Calculated properties

BaAgSb in P6_3/mmc
functional: HSEsol
calculated band gap Eg: 0.44 eV

Cs2PtSe2 in Immm
functional: HSE06 hybrid DFT
calculated band gap Eg: 2.03 eV

La2Ti3O9 in P-3c1
functional: HSE06 hybrid DFT
calculated band gap Eg: 3.65 eV

TlNbF6 in R-3
functional: DD-RSH-CAM with spin-orbit coupling
calculated band gap Eg: 6.60 eV

Li3NbO4 in I-42m
functional: HSE06 hybrid DFT
calculated band gap Eg: 7.10 eV

tetragonal bismuth oxychloride in P4/nmm
functional: DD-RSH-CAM with spin-orbit coupling
calculated band gap Eg: 3.78 eV
measured: band gap 3.2 eV (indirect)

CsLi2Sb in R-3m
functional: r2SCAN+rVV10
calculated band gap Eg: 0.22 eV

Rh2FeGa in Fm-3m
functional: HSE06 hybrid DFT
calculated band gap Eg: 0.00 eV